Simulation summary

We ran DFT (r2SCAN) on the potassium thallium fluoride KTlF4 in P4/mmm, no. 123 and found that its formation enthalpy is -2.38 eV atom⁻¹.

When the barium thorium zirconium oxide Ba2ThZrO6 in Fm-3m, no. 225 is calculated with DFT (r2SCAN), the formation enthalpy is -3.57 eV atom⁻¹.

When the (001) surface of B4O5Cl2 in C2 is calculated with r2SCAN+rVV10, the semilocal ionization energy is 7.98 eV and the χ (semilocal DFT) is 1.91 eV.

When a crystal of germanium grown at 400 °C with aluminum impurities at a density of 10^18.9 cm⁻³ is calculated with VASP (PBEsol with hybrid band edges), the log₁₀(p/cm⁻³) is 18.90, the thermal ionisation energy of the acceptor is 0.00694 eV and the dopant chemical potential relative to saturation is -0.245 eV.

When NbBrCl in F-43m is calculated with DFT (r2SCAN), the calculated density is 5.20 g/cm3, the formation energy with respect to competing phases is 72 meV per atom and the cohesive energy (E_coh) is 4.20 eV atom⁻¹.

When AlN: AlN with 1 O and 2 Si added, and 2 Al removed, in charge state −2, structure 1472f3 is calculated with DFT (r2SCAN), the total energy change from the initial state is -2.30 eV.

When the strontium zinc fluoride SrZnF4 in I41/a, no. 88 (element: F, temperature: 800, vacancies: 0) is calculated with PET-MAD corrected by r2SCAN, by classical dynamics (remark: an upper limit), the log₁₀ F tracer diffusivity (or upper bound) in the defect-free crystal at 800 K from MD with a DFT-corrected potential is -8.57 cm²/s and the base-10 logarithm of the partial ionic conductivity of fluorine at 800 K with no defects introduced (value or upper bound) is -3.10 log₁₀ of S/cm.

We ran r2SCAN+rVV10 on the Ba-Pt compound BaPt in Cmcm, no. 63 and found that its magnetic moment is 0.00 Bohr magnetons per atom.

We ran r2SCAN+rVV10 on the gold thorium telluride AuThTe in P4/nmm, no. 129 and found that its cell volume per atom is 27.2 Å³ per atom.

We ran r2SCAN+rVV10 on the sodium indium tin oxide Na2In2SnO6 in C2/m, no. 12 and found that its magnetic moment is 0.00 Bohr magnetons per atom.

We ran counterpoise-corrected MP2/CBS with CCSD(T) correction for pairs on the system (HF)3(H2S)(NH2F) and found that its relative many-body contribution to the interaction energy is 35.6 %.

We ran DFT (r2SCAN) on Sr3Ge2O7 in I4/mmm, no. 139 and found that its calculated density is 5.93 g/cm3, its formation energy with respect to competing phases is 76 meV per atom and its cohesive energy (E_coh) is 5.33 eV atom⁻¹.

We ran DFT-PBEsol on (2/3 NC + 1/3 As)/3C-SiC(111) (C face) and found that its grafting reaction energy is 0.640 eV per site.

When the (150) facet of Ca-Ag compound CaAg in Cmcm, no. 63 is calculated with DFT (r2SCAN), the WF is 2.96 eV.

When CdSe on GaInAs2 at +2.5% strain, cation first is calculated with VASP (LAK) (remark: positive if it keeps its carrier in the second material), the valence band edge offset is 1.14 eV and the conduction band offset (CBO) is -0.248 eV.

We ran PBE hop and exchange barriers with kinetic Monte Carlo on homoepitaxial growth of Pd on Pd(100) strained by −2%, at 505 K and a flux of 0.5 ML s⁻¹ and found that its atoms exchanged into the seed is 0.0 %.

When OsSi4P4 in P1, no. 1 is calculated with hybrid DFT (HSE06), the theoretical direct gap Eg^dir is 2.57 eV.

When Al2TeS2 in Cc is calculated with hybrid DFT (HSE06), the theoretical bandgap energy is 2.20 eV.

We ran DFT (r2SCAN) on ScOs2 in P63/mmc and found that its formation enthalpy is -0.42 eV atom⁻¹.

When Si: the Si(001) surface with 2 O and 4 H added, and 2 Si removed, structure a33fc3 is calculated with our DFT code (PBEsol), the total energy change from the initial state is -0.42 eV.

When the (211) facet of cobalt nickel boride CoNi3B4 in Amm2, no. 38 is calculated with PET-MAD, the transition-state energy for H2O dissociation (MLIP energies and geometries) is 0.30 eV, the adsorption energy of intact H2O from a machine-learned potential, with geometries optimized by the same potential is -0.49 eV and the H2O dissociation final-state energy EFS (adjacent fragments, ML potential energies and geometries) is -0.93 eV.

When WIr2 in Cm is calculated with DFT (LDA), the theoretical bandgap energy is 0.00 eV.

When BaLa3Te4 in Pm-3m is calculated with r2SCAN+rVV10, the magnetic moment is 0.00 Bohr magnetons per atom.

We ran DFT (r2SCAN) on the thallium lanthanum fluoride TlLaF4 in P4/mmm, no. 123 and found that its theoretical bandgap energy is 4.34 eV.